| crystal | space group | method | E_f [eV atom⁻¹] |
|---|---|---|---|
| trigonal Ni2Al2Si | #156 | r²SCAN | -0.6 |
| monoclinic CdThF6 | #12 | r²SCAN | -3.7 |
| CsSn2I5 | Cmmm | r²SCAN+rVV10 | -0.8 |
| cubic Cs2RbSbBr6 | #225 | HSEsol | -1.4 |
| rhombohedral Sr2EuSbO6 | #148 | r²SCAN | -2.7 |
| tetragonal KCaNi4As4 | #123 | r²SCAN+rVV10 | -0.6 |
| trigonal Zn4MnO5 | #156 | r²SCAN+U | -1.8 |
| orthorhombic LuIrGe | #62 | PBE | -0.9 |